{"formula": "tetragonal Mg4Pd3In intermetallic", "sg": "P4/mmm, no. 123", "case": "neutral indium-on-palladium antisite (site 1 of 3), 32-atom simulation cell", "xc": "HSE12", "mean density of states in a window of roughly ±0.4 eV centred on E_F [states/eV per atom]": 0.254}
{"formula": "CrPt6Sb", "sg": "P4/mmm", "case": "neutral Sb vacancy, 32-atom cell", "xc": "DFT-HSE06", "mean density of states in a window of roughly ±0.4 eV centred on E_F [states/eV per atom]": 0.634, "spin polarization near E_F [%]": 25.94, "largest on-site spin moment [μ_B]": 3.223}
{"formula": "orthorhombic VPt2Pd6 intermetallic", "sg": "Fmmm, no. 69", "case": "cobalt substitutional on platinum, 1 in every 6 substituted", "xc": "DFT-r2SCAN", "remark": "doubtful", "mean density of states in a window of roughly ±0.4 eV centred on E_F [states/eV per atom]": 0.937, "spin polarization near E_F [%]": -15.82, "net spin magnetic moment per cell [μ_B]": 2.586, "largest on-site spin moment [μ_B]": 2.347}
{"formula": "Mo3CAs", "sg": "Cmcm", "xc": "TM", "mean density of states in a window of roughly ±0.4 eV centred on E_F [states/eV per atom]": 0.730}
{"formula": "TiV2N", "sg": "P4/nmm", "xc": "DFT-HSE06", "mean density of states in a window of roughly ±0.4 eV centred on E_F [states/eV per atom]": 0.546}
{"formula": "Hf2Zr4TiN7", "sg": "Cm", "xc": "HSEsol", "mean density of states in a window of roughly ±0.4 eV centred on E_F [states/eV per atom]": 0.290}
{"formula": "rhombohedral ZnY8As3Te4", "sg": "R-3m, no. 166", "xc": "r²SCAN+rVV10", "mean density of states in a window of roughly ±0.4 eV centred on E_F [states/eV per atom]": 0.383}
{"formula": "tetragonal calcium iridium indium germanide (Ca2Ir4InGe3)", "sg": "P-4m2, no. 115", "xc": "AM05+SOC", "mean density of states in a window of roughly ±0.4 eV centred on E_F [states/eV per atom]": 0.439}
{"formula": "orthorhombic Zr3CAs", "sg": "Cmcm, no. 63", "xc": "r²SCAN+SOC", "mean density of states in a window of roughly ±0.4 eV centred on E_F [states/eV per atom]": 0.399}
{"formula": "NiAs-type AlAs", "sg": "P63/mmc, no. 194", "case": "zinc substitutional on aluminum, 1 in every 18 substituted", "xc": "r²SCAN+SOC", "mean density of states in a window of roughly ±0.4 eV centred on E_F [states/eV per atom]": 0.229}
{"formula": "trigonal strontium ruthenium oxide (Sr6Ru3O14)", "sg": "P3, no. 143", "xc": "DFT-r2SCAN", "remark": "not the ground state; doubtful: two programs disagree under PBEsol", "mean density of states in a window of roughly ±0.4 eV centred on E_F [states/eV per atom]": 0.237, "spin polarization near E_F [%]": -95.33}
{"formula": "rhombohedral yttrium zirconium nitride (YZrN2)", "sg": "R-3m, no. 166", "case": "titanium substitutional on zirconium, 1 in every 7 substituted", "xc": "BEEF-vdW", "mean density of states in a window of roughly ±0.4 eV centred on E_F [states/eV per atom]": 0.255}
{"formula": "monoclinic Mg3ScZr2 intermetallic", "sg": "C2/m, no. 12", "case": "neutral scandium-on-zirconium antisite (next to 5 Mg, 1 Sc and 6 Zr), 36-atom simulation cell", "xc": "DFT-HSE06", "mean density of states in a window of roughly ±0.4 eV centred on E_F [states/eV per atom]": 0.742}
{"formula": "MnFe2Cd", "sg": "P4/mmm", "xc": "DFT-PBEsol", "mean density of states in a window of roughly ±0.4 eV centred on E_F [states/eV per atom]": 1.034, "spin polarization near E_F [%]": -36.21, "largest on-site spin moment [μ_B]": 3.214}
{"formula": "tetragonal calcium gold silicide (CaAu6Si2)", "sg": "P4/mmm, no. 123", "case": "platinum substitutional on gold (14-fold site), 1 in every 24 substituted", "xc": "DFT-r2SCAN", "mean density of states in a window of roughly ±0.4 eV centred on E_F [states/eV per atom]": 0.260}
{"formula": "monoclinic Mo3NbS2Se6", "sg": "Cm, no. 8", "xc": "GFN1-xTB (tight binding)", "remark": "doubtful: it relaxed to a cell whose proportions differ from the given one's by over 8%", "mean density of states in a window of roughly ±0.4 eV centred on E_F [states/eV per atom]": 0.363}
{"formula": "tetragonal MgHf3Pd4 intermetallic", "sg": "P4/mmm, no. 123", "case": "neutral nitrogen interstitial, 32-atom simulation cell", "xc": "DFT-r2SCAN", "mean density of states in a window of roughly ±0.4 eV centred on E_F [states/eV per atom]": 0.673}
{"formula": "rhombohedral Yb3Pd4 intermetallic", "sg": "R-3, no. 148", "case": "neutral ytterbium-on-palladium antisite (site 1 of 3), 28-atom simulation cell", "xc": "BEEF-vdW", "mean density of states in a window of roughly ±0.4 eV centred on E_F [states/eV per atom]": 0.358}
{"formula": "Ti4Co7Ge6", "sg": "Im-3m", "case": "Ni substituting for Ti, 12.5% Ni", "xc": "r²SCAN+SOC", "mean density of states in a window of roughly ±0.4 eV centred on E_F [states/eV per atom]": 0.576}
{"formula": "orthorhombic W4V8Zr4C5N3", "sg": "Fmm2, no. 42", "xc": "DFT-HSE06", "mean density of states in a window of roughly ±0.4 eV centred on E_F [states/eV per atom]": 0.298}
{"formula": "rhombohedral hafnium tantalum vanadium carbide (HfTaVC2)", "sg": "R3m, no. 160", "case": "boron substitutional on carbon (next to 3 Ta and 3 V), 1 in every 14 substituted", "xc": "HISS", "mean density of states in a window of roughly ±0.4 eV centred on E_F [states/eV per atom]": 0.375}
{"formula": "orthorhombic zirconium zinc nitride (Zr3ZnN)", "sg": "Cmcm, no. 63", "case": "neutral zirconium monovacancy (15-fold site), 30-atom simulation cell", "xc": "DFT-PBEsol", "mean density of states in a window of roughly ±0.4 eV centred on E_F [states/eV per atom]": 0.675}
{"formula": "B1 InN", "xc": "DFT-PBEsol", "mean density of states in a window of roughly ±0.4 eV centred on E_F [states/eV per atom]": 0.181}
{"formula": "filled skutterudite Fe4EuSb12", "case": "manganese substitutional on iron, 1 in every 8 substituted", "xc": "DFT-r2SCAN", "remark": "not the ground state; doubtful: the cells may be in different spin or electronic states, so their differences needn't come from the stated change", "mean density of states in a window of roughly ±0.4 eV centred on E_F [states/eV per atom]": 0.523, "spin polarization near E_F [%]": 50.14, "net spin magnetic moment per cell [μ_B]": 15.01}